{"formula": "wurtzite AlN with Mg on 8.33% of the cation sites and Si on 8.33% of the cation sites", "case": "(0001) film at -2% biaxial strain, one quasi-random Al40Mg4Si4N48 cell, uniform polarization reversal through the layered hexagonal structure", "xc": "r2SCAN+rVV10", "remark": "this method missed its lab check; real films switch at far lower fields", "intrinsic coercive field from the path's steepest slope (forward) [MV/cm]": 46.2, "intrinsic coercive field from the path's steepest slope (backward) [MV/cm]": 46.0}
{"formula": "clean Cu(111)", "case": "surface Cu atom (bonded to 9 Cu, and to W of the adsorbate; 0.2 Å below the adsorbate-free surface's top heavy atom) beside intact adsorbed WCl5, surface coverage 1.14 nm⁻²", "xc": "r2SCAN+rVV10", "remark": "may be in another magnetic state", "shortest bond length Cu-Cu [Å]": 2.38, "longest bond length Cu-Cu [Å]": 2.56, "bond length Cu-W (to the adsorbate) [Å]": 2.55}
{"formula": "α-Al2O3 (0001) surface after substituting 2 F for O at 5.1 per square nanometre, starting from the bare surface", "case": "recoil ejection of AlF from the surface, Al at z_top − 1.70 Å (z_top = highest atom), AlF kicked as one unit along the outward normal with its shared ligands, bonded to the surface via 2 Al-O, 2 Al-F and 1 F-Al, A = 1.37 nm², T = 0 K, 16.07 eV recoil, single trajectory, fragment = kicked atoms + ligands that went with them − any that came off", "xc": "r2SCAN molecular dynamics", "rise of the departing fragment (at 6.69 fs) [Å]": 0.53, "rise of the departing fragment (at 14.1 fs) [Å]": 1.03, "rise of the departing fragment (at 24.62 fs) [Å]": 1.57, "rise of the departing fragment (at 35.84 fs) [Å]": 2.04, "rise of the departing fragment (at 49.77 fs) [Å]": 2.57, "rise of the departing fragment (at 63.32 fs) [Å]": 3.05}
{"formula": "α-cristobalite SiO2(101) with 4.9 single silanols per nm²", "case": "band of the symmetric N-C stretch of CH3 bonded to N (3 modes per cell) at the reacting site after the step O-H* + HfCp(NMe2)3 → O-Hf(NMe2)3* + CpH, 1.6 nm² cell", "xc": "r2SCAN+rVV10", "remark": "such values missed their lab check in r2SCAN+rVV10; the product may have lower forms", "harmonic wavenumber (intensity-weighted mean) [cm-1]": 966, "harmonic wavenumber with D in place of H [cm-1]": 833}
{"formula": "Ru2Al3", "sg": "I4/mmm, no. 139", "case": "Os2Al3 structure, sheared on the (001) plane in the [010] direction, all other stresses zero", "xc": "r²SCAN", "shortest Ru-Al distance (among the unstrained crystal's neighbours, at the highest stress) [Å]": 2.45, "longest Ru-Al distance (among the unstrained crystal's neighbours, at the highest stress) [Å]": 3.10, "shortest Ru-Ru distance (among the unstrained crystal's neighbours, at the highest stress) [Å]": 3.39, "longest Ru-Ru distance (among the unstrained crystal's neighbours, at the highest stress) [Å]": 3.39, "shortest Al-Al distance (among the unstrained crystal's neighbours, at the highest stress) [Å]": 2.6, "longest Al-Al distance (among the unstrained crystal's neighbours, at the highest stress) [Å]": 3.20}
{"formula": "m-hafnium oxide", "case": "complex formed by Hf-site Sn and Hf-site Nb, charge 0, spin 1/2, about C1 symmetry, nucleus: Nb with 7 O at 1.98 to 2.27 Å, part of the defect and with the most spin", "xc": "r2SCAN on HSE06 geometries", "remark": "transition-metal guests' couplings missed their lab check; the orbital term is left out, and may be large; in a test radical the isotropic part was over 25% off the all-electron value", "axial ⁹³Nb hyperfine coupling b (A∥ = a + 2b) [MHz]": 97.8}
{"formula": "wurtzite GaN", "sg": "P63mc", "case": "Pb on Ga's site, charge -1", "xc": "r²SCAN", "distance from Pb to N (the 3 nearest N) [Å]": 2.30, "stretching force constant between Pb and N (the 3 nearest N) [eV/Å²]": 7.1, "distance from Pb to N (the 4th nearest N) [Å]": 2.54, "stretching force constant between Pb and N (the 4th nearest N) [eV/Å²]": 2.8}
{"formula": "Ti(0001) with 7.6 F per nm² on its terrace", "case": "etch step *TiF3 + *F → TiF4(g) (the Ti is an adatom, and takes F from the terrace), 1.19 nm² cell", "xc": "transition-state theory on r2SCAN+rVV10", "remark": "not checked against measurements; a higher saddle may lie on the way; r2SCAN+rVV10's magnetism here may be an artefact; the products lie above the transition state", "log10 of the rate constant of crossing the barrier in s⁻¹ (25 °C)": -1.8, "log10 of the rate constant of crossing the barrier in s⁻¹ (250 °C)": 4.5, "log10 of the rate constant of crossing the barrier in s⁻¹ (600 °C)": 7.9}
{"formula": "Cu at the Ir(111)/β-Si3N4(0001) coincidence interface", "case": "one solute atom per 1.60 nm², with Si3N4 strained 3.2% and 3.2% to fit a 25:3 surface-cell match at 30° rotation", "xc": "PBEsol", "remark": "the same calculation in r2SCAN missed its lab check; an idealized interface, with no sites tried inside the Si3N4; the fracture surfaces are metastable; includes a transfer of charge that parted faces wouldn't have", "Rice-Wang change in the work of separation per solute atom (negative if embrittling) (solute on the Si3N4 fracture surface) [eV]": 0.95}
{"formula": "O dangling bond (back-bonded to two Al atoms) with added H near the amorphous Al2O3/monolayer WSe2 interface", "case": "z = 1.3 Å into amorphous Al2O3, with z = 0 at interface 1", "xc": "r2SCAN+rVV10", "remark": "one site in one model; this method missed its lab check", "O-H bond length (charge state 0) [Å]": 0.974, "harmonic O-H stretch wavenumber (charge state 0) [cm-1]": 3629, "anharmonic O-H stretch wavenumber (charge state 0) [cm-1]": 3446, "harmonic O-D stretch wavenumber (charge state 0) [cm-1]": 2642, "anharmonic O-D stretch wavenumber (charge state 0) [cm-1]": 2545}
{"formula": "reaction Ru(chd)(CO)3* → Ru(cyclo[CH2CHCHCHCHCH])(CO)3* + H* on Ru(10-11)", "case": "chd: 1,3-cyclohexadiene", "xc": "optB88-vdW//rev-vdW-DF2", "remark": "this method puts whole depositions too far uphill; an adsorbate's ring lies on the surface, and has nearly left its metal", "reaction energy (each species adsorbed separately) [eV]": -0.80}
{"formula": "amorphous multicomponent oxide with In, Ga and Zn cations in a mole ratio of 5:1:6", "case": "O atom (of a hydroxyl; neighbours Zn at 2.05 Å (which has 4 O), In at 2.18 Å (6 O), In at 2.22 Å (5 O); H at 1.020 Å; 1.02 Å from the defect) at interstitial H (charge +1; as a hydroxyl; nearest metals Zn at 2.2 Å, In at 2.5 Å, Zn at 2.5 Å, In at 2.5 Å and In at 2.6 Å)", "xc": "LAK with a full core hole on r2SCAN geometries", "remark": "such values missed their lab check; a learned potential made the glass", "shift of the onset of the O K-edge absorption (relative to the same atom without the defect) [eV]": 1.64, "shift of the centroid of the O K-edge absorption (relative to the same atom without the defect) [eV]": 0.95}
{"formula": "NbSi2 (niobium disilicide)", "sg": "P6222, no. 180", "case": "interstitial Al atom", "xc": "r²SCAN", "remark": "not checked against measurements; it pushes an atom of Si off its site", "solution energy (against bulk Al) [eV]": 3.31}
{"formula": "Sn at the Σ3(112)[1-10] symmetric tilt GB in fcc Ir", "case": "solute coverage 1.38 atoms/nm²", "xc": "PBEsol", "remark": "the same calculation in r2SCAN missed its lab check", "segregation energy from its most stable site in bulk Ir (negative if bound) (most stable site) [eV]": -0.63}
{"formula": "the aqueous cleavage of the Mo-O bond of MoO2(OH)-OMoO2OH (a cluster model of MoO3) by H2PO4⁻", "case": "3 further explicit waters, etchant at 1 mol/L, a path on which the metal first binds the new group", "xc": "r2SCAN-D4/SMD//B3LYP-D4", "remark": "this method missed its lab check; the metal has fewer neighbors than in many solids, so may react far more easily than its film; the metal may hold too few waters; ωB97M-V's barriers on metals are below measured ones; forms with a further bridge, which can be much lower, were left out", "Gibbs energy barrier at 25 °C (largest rise from the reactants or any minimum reached first) [kJ/mol]": 37.4, "log10 of the Eyring rate per bond in s⁻¹ (25 °C, 1 mol/L of etchant)": 6.2}
{"formula": "Cl diffusion away from the bulk at the Si-terminated IrSi(011) surface", "case": "b<a<c axes, Cl at 1.3 atoms per nm², from the minimum-energy site in the 0–2.15 Å depth range to the minimum-energy site at the surface", "xc": "BEEF-vdW on rescaled rev-vdW-DF2 geometries", "remark": "not checked against measurements; a host atom moved far off its site; metastable, as a structure with a displaced host atom lies over 1 eV lower; a whole plane shifted sideways, so it may depend on the slab's size; a lower minimum on the inner side makes the barrier from there higher; the saddle leads to a state with a displaced host atom; not the effective barrier, as the route passes a lower minimum that would trap the atom", "energy of the saddle point relative to the starting site (without zero-point energy) [eV]": 0.40}
{"formula": "Ti substituting for Co at the coincidence interface of Si-terminated CoSi2(111) with Ta-terminated WC-type TaN(0001)", "case": "one solute atom per 0.86 nm², matched at 7:12 surface cells, rotated by 10.9°, TaN strained by -2.2% and -2.2%", "xc": "PBEsol", "remark": "not checked against measurements; an idealized interface, with no sites tried inside the TaN", "segregation energy from its most stable form, off the lattice sites beside an empty Co site, in bulk CoSi2 (negative if bound) (most stable site) [eV]": -0.62}
{"formula": "a shorted capacitor of monoclinic (P21/c) ZrO2 (001) between Ta-ended TaN(111) electrodes", "case": "8 cation planes thick, clamped to the polar phase's lattice, twofold axis a along the polar phase's long axis, rock-salt TaN strained to fit the film, abrupt single-domain model", "xc": "LDA on r2SCAN+rVV10 geometries", "remark": "not checked against measurements; a band edge may be pinned at the Fermi level; an electrode reconstructed in the reference capacitor", "part of the energy relative to the polar capacitor that comes from the two interfaces and the field [J/m²]": 0.04}
{"formula": "monoclinic zirconia", "case": "interstitial N atom, overall spin moment 1 μB when the defect charge is +2, 0 μB when it is +1", "xc": "DD-r2SCAN + one-dimensional multiphonon theory with HSE06 coupling", "remark": "the host also self-traps holes; depends on where the coupling is taken; such values missed their lab check badly, and real capture can be far faster", "direct multiphonon capture cross-section at 300 K (hole capture at charge +1) [cm²]": 4e-17}
{"formula": "beta-Ga2O3", "sg": "C2/m", "case": "In on Ga's site next to interstitial Ga, in its lowest form at each charge", "xc": "HSE06", "remark": "not checked against measurements", "change in formation energy at a hydrostatic volume change of -1.5% (charge +3, Fermi level at the valence band top) [meV]": 326, "change in formation energy at a hydrostatic volume change of +1.5% (charge +3, Fermi level at the valence band top) [meV]": -329, "change in formation energy at -2% biaxial strain in the (001) plane (charge +3, Fermi level at the valence band top) [meV]": 316, "change in formation energy at +2% biaxial strain in the (001) plane (charge +3, Fermi level at the valence band top) [meV]": -197, "change in formation energy at -1% strain under uniaxial stress along [100] (charge +3, Fermi level at the valence band top) [meV]": 76, "change in formation energy at +1% strain under uniaxial stress along [100] (charge +3, Fermi level at the valence band top) [meV]": -82}
{"formula": "CH3CHCH2NCH3 adsorbed on the Al/Cu-terminated (101) surface of θ-CuAl2", "xc": "RPBE//rev-vdW-DF2", "remark": "the same calculation in rev-vdW-DF2 missed its lab check; the surface itself rearranges", "formation energy (against CH4(g), NH3(g) and H2(g)) [eV]": 4.47}
{"formula": "single Al adatom on Al(111) with a 3:1 Al:Ti mixed surface layer", "xc": "r2SCAN+rVV10", "remark": "not checked against measurements; the added element's arrangement is assumed", "hopping diffusion barrier in the easiest direction [eV]": 0.068}
{"formula": "MoSi2 (molybdenum disilicide)", "sg": "I4/mmm, no. 139", "case": "(001) cleavage through a layer of substitutional Se on Si sites, C11b structure, 2.44 Se per nm² or 1 per 4 primitive cells of the plane, charge-neutral cell, cleaved between atomic planes 1.33 Å apart, Si-terminated on both sides", "xc": "PBEsol on rescaled r2SCAN geometries", "remark": "not checked against measurements", "change in the rigid work of separation per Se atom (from the pure crystal's) [eV]": -2.54, "peak traction (in rigid separation, estimated at r2SCAN's peak opening) [GPa]": 30.7, "relative change in the peak traction (from the pure crystal's, estimated at r2SCAN's peak opening) [%]": -14.3}
{"formula": "non-crystalline Ga-Zn oxide of metal composition Ga:Zn = 2:1", "case": "O atom (bonded to 2 Ga and 1 Zn; 2.90 Å from the defect) at an O vacancy with one H 2.8 Å away (charge -1; as H on metal; the missing O was bonded to 2 Ga and 1 Zn; the metals nearest to the vacant site are Ga at 1.5 Å, Ga at 1.5 Å, Zn at 2.6 Å, Ga at 3.5 Å and Zn at 3.5 Å)", "xc": "LAK on r2SCAN geometries", "remark": "such values missed their lab check; a learned potential made the glass; metals trap two of the electrons", "quadrupole coupling C_Q of ¹⁷O [MHz]": 4.84}